Computed values

- baddeleyite-type HfO2, Lu–S complex (Lu_Hf–S_O), charge 0, spin 1/2, on the O site with 3 Hf at a mean 2.08 Å, about C1 symmetry, nucleus: Hf with 6 O at 2.05 to 2.23 Å and 1 S at 2.44 Å, 2.44 Å from the atom with the most spin: DD-PBE0 on HSE06 geometries (remark: this charge is never the stable one) Voronoi atomic spin population ρ 0.011 electrons
- 4H-SiC in P63mc, #186, Pt substituting for Si, 4H polytype, charge +1, spin 1/2, on the hexagonal site of Si, about Cs symmetry, nucleus: C with 3 Si at 1.86 to 1.87 Å and 1 Pt at 2.07 Å, 2.07 Å from the atom with the most spin: r²SCAN on HSE06 geometries Voronoi atomic spin population ρ 0.245 electrons
- GaN, Fe–P complex (Fe_Ga–P_N), charge +1, spin 2, about C3v symmetry, nucleus: P with 1 Fe at 2.22 Å and 3 Ga at 2.26 Å, part of the defect, 2.22 Å from the atom with the most spin: r²SCAN on HSE06 geometries (remark: may be spin-contaminated) Voronoi atomic spin population ρ -0.125 electrons
- A-La2O3, vacancy–H complex (V_O–H_i), charge -3, spin 1, on the O site with 4 La at a mean 2.39 Å, about C3v symmetry, nucleus: La with 1 H at 2.29 Å and 6 O at 2.39 to 3.01 Å, with the most spin, mean of 3 alike: PBEsol on HSE06 geometries (remark: not fully relaxed) Voronoi atomic spin population ρ 0.192 electrons
- monoclinic ZrO2, Y–H complex (Y_Zr–H_i), charge +1, spin 1/2, about C1 symmetry, nucleus: Y with 7 O at 2.16 to 2.47 Å, part of the defect, 2.47 Å from the atom with the most spin: PBEsol on HSE06 geometries (remark: a lower, rearranged state exists) Voronoi atomic spin population ρ 0.005 electrons
- cubic Y2O3, Ge–Ge complex (Ge_Y–Ge_Y), charge +1, spin 1/2, on the Y site with 6 O at a mean 2.28 Å and the Y site with 6 O at a mean 2.28 Å, about C1 symmetry, nucleus: Y with 6 O at 2.22 to 2.48 Å, 3.69 Å from the atom with the most spin: r²SCAN on HSE06 geometries (remark: this charge is never the stable one) Voronoi atomic spin population ρ 0.007 electrons
- zinc-blende GaAs in F-43m, S on As's site next to a vacancy of Ga, charge -1, spin 1/2, about Cs symmetry, nucleus: Ga with 4 As at 2.44 to 2.47 Å, 2.44 Å from the atom with the most spin, mean of 2 alike: hybrid DFT (HSE06) Voronoi atomic spin population ρ 0.007 electrons, s-orbital spin population in the atom's PAW sphere -0.002 electrons, atomic p spin population ρp (PAW sphere) 0.001 electrons, atomic d spin population ρd (PAW sphere) 0.005 electrons
- alpha-quartz SiO2, Al–Zr complex (Al_Si–Zr_Si), charge 0, spin 1/2, about C1 symmetry, nucleus: Si with 4 O at 1.60 to 1.62 Å, 3.46 Å from the atom with the most spin: DD-PBE0 on HSE06 geometries (remark: HSE06, which gave the structure, may spread the hole too far) Voronoi atomic spin population ρ -0.001 electrons